Calculated properties

Within DFT-r2SCAN, a NiAl bicrystal (CsCl structure type) with Ni atoms replaced by Cu at its Σ9 (221)[11̄0] symmetric tilt boundary (4.06 solute atoms/nm²) (remark: a lower structure may exist) is found to have a shortest Cu-Ni distance of 2.39 Å, a shortest Cu-Al distance of 2.41 Å, a Bader charge of the Cu solute of -1.28 e and an expansion normal to the boundary, relative to the clean one of 0.04 Å.